Simulation summary

## rhombohedral NbKO<sub>3</sub> [R3m], -1.5% biaxial strain in the (11-20) plane
r2SCAN+D3(BJ) results
electron effective mass: 0.52 m_e

## SnPb2TeO4Br2 [Amm2], -2.4% biaxial strain in the (100) plane
r2SCAN+SOC results
electron effective mass: 0.34 m_e

## PtCdF<sub>6</sub> [P-31c]
PBEsol results
electron effective mass: 1.60 m_e

## K4WO5 [I4], -1% biaxial strain in the (110) plane
PBEsol results
electron effective mass: 0.74 m_e

## BaHfV2O8 [P-3m1]
optPBE-vdW results
electron effective mass: 1.24 m_e

## Mg<sub>2</sub>GeO<sub>4</sub> [C2/m], on the lattice of Mg2SnO4
r2SCAN results
remark: doubtful: a control may not isolate what it is meant to, or may not be quite as described
electron effective mass: 0.34 m_e

## C<sub>11</sub>H<sub>12</sub>FIN<sub>4</sub>O<sub>3</sub> [P1]
vdW-DF3-opt1 results
electron effective mass: 1.90 m_e

## CrFCl<sub>2</sub> [Immm], +1% biaxial strain in the (001) plane
TASK results
remark: doubtful
electron effective mass: 1.12 m_e

## ordered Cd<sub>0.75</sub>Hg<sub>0.25</sub>Se [Pmm2]
r2SCAN results
electron effective mass: 0.06 m_e

## C<sub>14</sub>H<sub>6</sub>Mn<sub>2</sub>O<sub>6</sub> [P-1], at 1.5 GPa
r2SCAN+D3(BJ) results
remark: doubtful
electron effective mass: 6.01 m_e

## GaZn<sub>2</sub>AgTe<sub>4</sub> [I-42m]
N12 results
electron effective mass: 0.07 m_e

## Pb<sub>3</sub>BeTe<sub>3</sub>S [R3m]
TASK results
electron effective mass: 1.06 m_e

## C<sub>14</sub>H<sub>24</sub>Si<sub>2</sub> [C2/m]
r2SCAN+rVV10 results
remark: doubtful
electron effective mass: 2.30 m_e

## Al<sub>5</sub>GaSbAs<sub>5</sub> [Pmm2], +1.5% shear strain between [100] and [010]
r2SCAN+rVV10 results
remark: doubtful
electron effective mass: 0.30 m_e

## Ba<sub>2</sub>Cs<sub>2</sub>STe<sub>2</sub> [C2/m], on the lattice of Cs2Pb2STe2
AK13 results
remark: doubtful
electron effective mass: 2.66 m_e

## Pb2STe [R3m], -0.5% biaxial strain in the (0001) plane
r2SCAN results
electron effective mass: 0.16 m_e

## MgZnTiO4 [Cm]
WC results
remark: doubtful
electron effective mass: 2.35 m_e

## CaSr<sub>2</sub>BaS<sub>4</sub> [Cmmm]
PBEsol results
remark: doubtful
electron effective mass: 0.41 m_e

## NiRuTi<sub>2</sub>As<sub>2</sub> [I-42d]
r2SCAN results
electron effective mass: 1.07 m_e

## ZnSr<sub>2</sub>H<sub>6</sub> [P-3m1]
M06-SX results
electron effective mass: 0.35 m_e

## SnCsSb [P6<sub>3</sub>mc]
r2SCAN results
electron effective mass: 0.19 m_e

## Zn<sub>3</sub>Se<sub>2</sub>Te [I-4m2]
PBEsol results
electron effective mass: 0.08 m_e

## ordered In<sub>0.6</sub>Al<sub>0.4</sub>P [R3m]
optB88-vdW results
remark: doubtful
electron effective mass: 0.12 m_e

## AlGaBSb<sub>3</sub> [Cc], P1 order with 71% unlike pairs
LMBJ results
electron effective mass: 0.30 m_e

## InNaSb [P1]
HLE16 results
remark: doubtful
electron effective mass: 0.30 m_e

## Ti<sub>3</sub>Sr<sub>2</sub>BaO<sub>9</sub> [P-3m1]
PBEsol+U results
electron effective mass: 0.61 m_e

## C38H22 [P21/c]
HSE06+D3 results
electron effective mass: 3.10 m_e

## 4H-SiC [P63mc], +1.2% shear strain between [1-100] and [0001]
HSE06 results
remark: doubtful
electron effective mass: 0.34 m_e
experiment: unstrained SiC (4H, P63mc): electron mass = 0.36 m_e (conductivity)

## CuYTe<sub>2</sub> [C2/m]
HSE06 results
electron effective mass: 0.51 m_e

## GaAl5As4Sb2 [P3m1]
r2SCAN results
remark: doubtful: the gap is so narrow that the bands may be inverted
electron effective mass: 0.11 m_e

## AlYO<sub>3</sub> [Pnma], +0.5% biaxial strain in the (001) plane
PBEsol results
electron effective mass: 1.52 m_e

## GaInBi<sub>2</sub>C<sub>2</sub>O<sub>2</sub> [P3m1], on the lattice of Y2InGaC2O2
r2SCAN results
electron effective mass: 0.24 m_e